DFT results

Formula & Symmetry & System & Method & Remark & ¹¹⁹Sn isotropic hyperfine parameter [MHz] & Anisotropic ¹¹⁹Sn hyperfine coupling constant b (A∥ = a + 2b) [MHz] \\
\hline
rutile SnO2 & P42/mnm & Ti on Sn's site, charge +1, spin 1/2, about C2v symmetry, nucleus: Sn with 6 O at 2.05 to 2.10 Å, 4.76 Å from the atom with the most spin & HSE06 & the isotropic part lacks core polarization & 10.7 & 0.40 \\